{"compound": "Ag3Ge5As6", "space_group": "I-43m, cubic", "method": "r2SCAN", "net moment [μB per atom]": 0.00}
{"compound": "Pd3Ga2O9", "space_group": "C2/m", "method": "r2SCAN", "net moment [μB per atom]": 0.00}
{"compound": "PdNdSb2(102) surface", "space_group": "P4/nmm, tetragonal", "method": "r2SCAN", "work function [eV]": 4.08}
{"compound": "Be2Ti4C5", "space_group": "P-3m1, trigonal", "method": "linear response in r2SCAN", "electron-phonon coupling λ": 0.21}
{"compound": "AgSi2P3(132) surface", "space_group": "Imm2, orthorhombic", "method": "r2SCAN+rVV10", "surface energy [J/m²]": 0.96}
{"compound": "TcZr8", "space_group": "C2/m, monoclinic", "method": "r2SCAN", "volume [Å³ per atom]": 22.2}
{"compound": "BaSbO3(121) surface", "space_group": "I4/m, tetragonal", "method": "r2SCAN", "remark": "perhaps lowered by a distortion", "surface energy [J/m²]": 0.35}
{"compound": "MgSb2I2", "space_group": "R-3m, rhombohedral", "method": "r2SCAN+rVV10", "volume [Å³ per atom]": 35.5}